DFT results

wurtzite aluminum nitride (space group P6₃mc), zinc replacing aluminum next to zinc replacing aluminum, charge -1, spin 1/2, about Cs symmetry, nucleus: Zn with 4 N at 1.97 to 2.10 Å, part of the defect, 2.1 Å from the atom with the most spin by PBEsol on HSE06 geometries → eQV_zz/h (⁶⁷Zn) 26.7 MHz, atomic spin population (Voronoi partitioning) 0.057 electrons
amorphous In-Ga-Zn oxide (In:Ga:Zn = 2:1:3), Zn atom (bonded to 5 O; 3.38 Å from the defect) at an O vacancy holding one H (charge -1; as H on metal; the missing O was bonded to 2 In and 2 Zn; nearest metals Zn at 1.7 Å, In at 1.8 Å, Zn at 2.0 Å, In at 2.4 Å and In at 3.5 Å) by LAK on r2SCAN geometries (remark: such values missed their lab check; a learned potential made the glass; it may ionize in a larger cell; metals trap two of the electrons, and in HSE06 such forms are almost never as stable as charge +1) → C_Q(⁶⁷Zn) -16.4 MHz
HfO₂:(Y,P) in the polar Pca2₁ phase, on 3.12% and 3.12% of cation sites respectively, stress-free, one quasi-random Hf30YPO64 cell, uniform polarization reversal with oxygen crossing the cation planes, through Pbcm by PBEsol (remark: the same calculation in r2SCAN+rVV10 missed its lab check; real films switch at far lower fields) → theoretical intrinsic coercivity from the steepest slope of the polarization-reversal path, forward 32.7 MV/cm, intrinsic coercive field from the maximum slope of the switching path, backward 36.1 MV/cm
Nb_2 adsorbed on the (2×1) O/Mo(110) surface with 0.50 ML O in triply coordinated sites, lowest form found, including any reaction with the surface by RPBE (remark: the same calculation in r2SCAN+rVV10 missed its lab check; it reacts with the surface, and a lower structure may well be missing) → E_b = [n E_adatom/slab − E_cluster/slab − (n − 1) E_slab]/n 1.10 eV, ΔE per atom relative to bulk metal 0.04 eV, mean adsorption energy per atom relative to free atoms (positive = exothermic) 6.35 eV
reaction Ru(cymene)(tmm)* → Ru(cyclo[C(C(CH3)2)CHCHC(CH3)CHCH])(tmm)* + H* on Ru(0001) precovered with 10.1 H per nm², 1.59 nm² cell, cymene: p-cymene, tmm: trimethylenemethane by rev-vdW-DF2 (remark: this method missed its lab check on clean surfaces' barriers; the search may have missed a lower arrangement of the layer; any barrier to entering the layer is left out) → transition-state energy referenced to the vapour-phase reactant -1.16 eV
bare Pt(111), ordered monolayer of the thiol C2H6S (R-SH → RS* + ½ H2, R = ethyl), 5 molecules per nm², 1 per cell by optB88-vdW on rev-vdW-DF2 geometries (remark: not checked against measurements) → reaction energy per molecule relative to the uncoated surface and gas-phase molecules (negative = favorable) -1.55 eV
Os (osmium) (space group P6₃/mmc), free-standing 1.08 nm thick (0001) film, 5 atomic layers, with 7.7 Cl atoms/nm² adsorbed in an ordered layer on the top face, 300 K, current along [11-20], by projection on atomic spheres by r2SCAN (remark: the adsorbed atoms are so close that they probably repel and overlap) → proportion of the total ballistic conductance G_bal in the chlorine adlayer 2.2 %, relative contribution of atomic layer 1 from the top to the ballistic conductance 23.6 %, relative contribution of atomic layer 2 from the top to the ballistic conductance 15.2 %, relative contribution of atomic layer 3 from the top to the ballistic conductance 16.3 %, relative contribution of atomic layer 4 from the top to the ballistic conductance 17.4 %, relative contribution of atomic layer 5 from the top to the ballistic conductance 25.3 %
gas-phase reaction HfCl3(OiPr) → HfCl3(OH) + propene by ωB97M-V//PBE0-D3(BJ) (remark: not checked against measurements) → Gibbs energy change on reaction at 500 K and 1 bar -14 kJ mol⁻¹
Sb replacing Si at the coincidence interface between Si-terminated NiSi₂(111) and Si-terminated 3C-SiC(111), substituting on the most open Si site, one solute atom per 1.13 nm², matched at 9:13 surface cells, rotated by 13.9°, SiC strained by 2.9% and 2.9% by r2SCAN (remark: not checked against measurements; an idealized interface, with no sites tried inside the SiC) → segregation energy E_seg (zero: solute substituting in bulk NiSi₂, negative: bound) -0.93 eV
4H-SiC(0001̄) with single-bilayer steps and hydrogen passivation everywhere but the reaction site, reaction SiF4(g) → SiF3* + F* (dissociative adsorption; SiF3 goes to the Si atom and F to the C atom) at an atom of a step's edge and the lower terrace's nearest (bare Si and bare C), 2.62 nm² cell by RPBE//r2SCAN+rVV10 (remark: not checked against measurements) → E_ads of the unreacted molecule (negative = bound) 0.11 eV, reaction energy ΔE, separated reactants → product 0.04 eV, best-site reaction energy, separated reactants to product (best of the sites found) -1.49 eV
amorphous oxide of In and Ga in the atomic ratio 3:1, In atom (with a share of the trapped electrons; neighbours O at 2.15, 2.17, 2.21 and 2.27 Å; nearest metal In at 3.02 Å; 1.74 Å from the defect) at an O vacancy holding one H (charge -1; as H on metal; the missing O was bonded to 4 In; nearest metals In at 1.7 Å, In at 2.3 Å, In at 2.4 Å, In at 2.7 Å and In at 3.2 Å) by r2SCAN (remark: a learned potential made the glass; it may ionize in a larger cell; metals trap two of the electrons, and in HSE06 such forms are almost never as stable as charge +1) → defect-induced increase in the s-electron population of the atom's sphere 0.11
Al₂SiO₅ in non-crystalline form, one Ne atom, at one cell's bottleneck, in a ring of 4 Al, 2 Si and 6 O atoms, centred 1.86 Å from the nearest atom of the undisturbed glass, closest contact Ne to O 2.25 Å, at the transition state by r2SCAN+rVV10 (remark: a learned potential made the glass) → Bader charge on Ne -0.06 e, largest shift in position of a host atom 0.51 Å, energy cost of deforming the glass 0.60 eV
aminated monoclinic HfO₂(001) with 3.8 bridging NH₂ and 3.8 bridging OH per nm², recoil ejection of O from the surface, kick along the outward normal to the O atom, which has 2 O-Hf bonds to the surface and lies 1.25 Å below the highest atom, 1.06 nm² cell at 0 K by r2SCAN (remark: not checked against measurements) → ΔE for removal of neutral O to infinity (all atoms frozen) 9.65 eV
InAl₃P₄ (space group P4̄3m), silicon replacing indium, an ordered alloy by HSE06 → nearest-neighbor Si-P distance (charge state +1) 2.29 Å, silicon displacement from the lattice site in the +1 charge state 0.02 Å
alpha-arsenic tritelluride (space group C2/m), nitrogen interstitial by DD-RSH-CAM (remark: this charge state isn't settled) → nearest-neighbor N-As distance (charge state +1) 1.86 Å
N migration in bulk W by r2SCAN (remark: this method missed its lab check) → Q = E_f + E_m (E_f = 0 if no defect must form) 0.82 eV
CuAl₂ (copper dialuminide) (space group I4/mcm), osmium replacing copper, rich limits set by the pure elements or spontaneous vacancies, ignoring other compounds by PBEsol on r2SCAN geometries (remark: not checked against measurements) → defect formation energy of dissolved Os, Cu-rich chemical potentials, bulk Os reference -0.29 eV, defect formation energy of dissolved Os, Al-rich chemical potentials, bulk Os reference -0.82 eV
amorphous oxide of Ga and Zn in the atomic ratio 1:1, O atom (bonded to 1 Ga and 2 Zn; 2.41 Å from the defect) at an O vacancy with one H 2.4 Å away (charge -1; as H on metal; the missing O was bonded to 1 Ga and 2 Zn; the metals nearest to the vacant site are Ga at 1.4 Å, Zn at 1.6 Å, Zn at 1.7 Å, Ga at 3.3 Å and Ga at 3.4 Å) by r2SCAN (remark: such values missed their lab check; a learned potential made the glass; metals trap two of the electrons) → C_Q(¹⁷O) 4.36 MHz, η (EFG) 0.89
Ru on the Si site at the coincidence interface between tetragonal WSi₂(110) and Ti-terminated TiN(111), one solute atom per 0.71 nm², matched at 4:9 surface cells, rotated by 0.2°, TiN strained by 1.2% and 0.4% by PBEsol (remark: the same calculation in r2SCAN missed its lab check; an idealized interface, with no sites tried inside the TiN; the conductor would break within itself first) → Rice-Wang strengthening energy per solute atom (positive = strengthening, negative = embrittling), solute remaining on the WSi₂ surface -0.92 eV
B-doped silica glass with B/Si = 4/15 (simulated as Si₃₀B₈O₇₂), one N2 molecule, at one cell's lowest site, centred 3.52 Å from the nearest atom of the undisturbed glass, closest contact N to O 3.24 Å by rev-vdW-DF2 on r2SCAN+rVV10 geometries (remark: not checked against measurements; the glass is a bond-switching model) → ΔE_sol (free gas → dissolved state, negative if exothermic) -0.32 eV
normal Si-Si bond with an extra H atom near the interface of SiO₂ on the (001) face of Si₀.₇₅Ge₀.₂₅ strained to Si, 1.5 Å into the Si0.75Ge0.25 from interface 1 by TASK (remark: one site in one model; the passivant doesn't stay bonded at the defect; the defect moves or rebonds away from this site; the same calculation in HSE06 missed its lab check) → 0/-1 trap level above the Si₀.₇₅Ge₀.₂₅ valence band edge 0.60 eV
gas-phase conversion of NbCl₃I₂ to NbCl₂I₃ via protonolysis by HI with release of HCl by ωB97M-V//ωB97X-D3(BJ) (remark: this method missed its lab check on transition metals' reaction enthalpies) → reaction enthalpy ΔH_r (298 K) 9.2 kJ mol⁻¹, ΔG_rxn (100 °C, 1 bar) 14.0 kJ mol⁻¹, ΔG_rxn (200 °C, 1 bar) 15.4 kJ mol⁻¹, ΔG_rxn (300 °C, 1 bar) 17.0 kJ mol⁻¹, ΔG_rxn (400 °C, 1 bar) 18.5 kJ mol⁻¹
amorphous InGaZnO4 of low density (5.53 g/cm³), Ga atom (neighbours O at 1.82, 1.83 and 1.87 Å; H at 1.64 Å; nearest metal Ga at 3.11 Å; 1.64 Å from the defect) at an O vacancy holding two H (charge 0; as two H on metals; the missing O was bonded to 3 In and 1 Ga; nearest metals Ga at 1.9 Å, In at 2.3 Å, In at 2.4 Å, In at 2.8 Å and Zn at 3.3 Å) by r2SCAN ΔSCF (remark: not checked against measurements; a learned potential made the glass; includes a lasting rearrangement of the glass) → ΔBE(Ga 2p) relative to the Ga mean in the defect-free film -0.11 eV
vapor-phase conversion of Mo(CO)₅ into MoH(GeH₃)(CO)₅ via GeH₄ oxidative addition by PBE0-D3(BJ)//ωB97X-D3(BJ) (remark: the same calculation in ωB97M-V missed its lab check on transition metals' reaction enthalpies; a species has a lower, rearranged form) → reaction enthalpy ΔH_r (298 K) -37.7 kJ mol⁻¹
a-In–Ga–Zn–O with cation ratio In:Ga:Zn = 10:1:1, O atom (bonded to 4 In at 2.15 to 2.33 Å), defect-free, quenched sample 6 by r2SCAN with semicore states (remark: such values missed their lab check; a learned potential made the glass) → C_Q(¹⁷O) -1.57 MHz
hexagonal boron nitride, boron-on-nitrogen antisite defect next to a nitrogen monovacancy, at the measured lattice, charge 0, spin 1/2, about Cs symmetry, nucleus: B with 1 N at 1.49 Å and 1 B at 1.63 Å, 1.63 Å from the atom with the most spin by HSE06 (remark: in a test radical the isotropic part was over 25% off the all-electron value) → ¹¹B isotropic HFCC 11.5 MHz, ¹¹B anisotropic hyperfine constant b (A∥ = a + 2b) 12.3 MHz
amorphous oxide of In and Ga in the atomic ratio 1:5, O atom (bonded to 2 In and 2 Ga; to 1 In and 2 Ga without the defect; 3.22 Å from the defect) at an O vacancy holding one H (charge -1; as H on metal; the missing O was bonded to 1 In and 2 Ga; nearest metals Ga at 1.8 Å, In at 2.1 Å, Ga at 2.1 Å, Ga at 3.4 Å and Ga at 3.6 Å) by LAK on r2SCAN geometries (remark: such values missed their lab check; a learned potential made the glass; metals trap two of the electrons, and in HSE06 such forms are almost never as stable as charge +1) → C_Q(¹⁷O) -3.60 MHz
a-In–Ga–Zn–O with cation ratio In:Ga:Zn = 1:1:2, Zn atom (bonded to 5 O; 3.30 Å from the defect) at an O vacancy (charge 0; the missing O was bonded to 2 Ga and 1 Zn; nearest metals Zn at 1.5 Å, Ga at 1.8 Å, Ga at 2.1 Å, Zn at 3.1 Å and Zn at 3.3 Å) by r2SCAN (remark: not checked against measurements; a learned potential made the glass; includes a lasting rearrangement of the glass; with the core hole its sign may differ) → ΔE_B(Zn 1s, initial state) with respect to the pristine-film Zn average -0.33 eV, initial-state Zn 1s core-level binding energy shift relative to the same atom in the defect-free structure 0.01 eV
rhombohedral LN (space group R3c), fluorine interstitial by HSE06 (remark: a lower state may be missing; the guest may have taken a host atom's site; a charge may not be stable; the host's gap is unsure; this method missed its lab check) → triple donor level (3+/2+) above E_v 1.46 eV, triple donor level (3+/2+) below E_c 3.67 eV, double donor level (2+/1+) above E_v 1.69 eV, double donor level (2+/1+) below E_c 3.44 eV
bare Ta(110) surface, reaction CCTBA → CO* + C11H10Co2O5* (dissociative adsorption), 1.23 nm² cell by rev-vdW-DF2//r2SCAN+rVV10 (remark: r2SCAN+rVV10 missed its lab check on barriers) → activation barrier from the adsorbed state 0.24 eV, apparent barrier referenced to separated reactants -8.56 eV, barrier for the reverse reaction 0.19 eV
Ru/Si-terminated CsCl-type RuSi(110) precovered with 14.4 Si per nm², with SiH₃SiHSiH₃ adsorbed, 0.97 nm² cell by rev-vdW-DF2 (remark: this method missed its lab check on clean surfaces; the surface itself rearranges) → formation energy with SiH₄(g) and H₂(g) as reference states -0.66 eV
aqueous-phase Si–N bond cleavage by H2O, assisted by H₃PO₄, at the SiF₂-NH linkage of the ring SiF₂NH(SiH₂NH)₂ (cluster model of silicon nitride), 3 further explicit waters, etchant at 1 mol/L, associative path by LC-ωPBE-D3(BJ)/SMD//B3LYP-D4 (remark: this method missed its lab check; the change with temperature is unreliable; ωB97M-V's Si-N barriers are far below those from measured etch rates) → log10(k_Eyring/s⁻¹) per bond at 80 °C with 1 mol/L etchant 0.9, log10(k_Eyring/s⁻¹) per bond at 160 °C with 1 mol/L etchant 3.1